Calculated properties

According to PBEsol, Fe<sub>3</sub>CuSb<sub>4</sub>Te<sub>4</sub> (Pm) (remark: not the ground state) has an E<sub>mix</sub> (ref. CuSbTe and FeSbTe, both Pnma) of 0.677 meV atom⁻¹, a Poisson's ratio (Hill) of 0.371, a longitudinal wave velocity of the polycrystalline aggregate of 3.116 km s⁻¹, an aggregate shear-wave velocity V<sub>S</sub> of 1.410 km s⁻¹ and a Debye temperature Θ<sub>D</sub> from the average sound velocity of 157.1 K.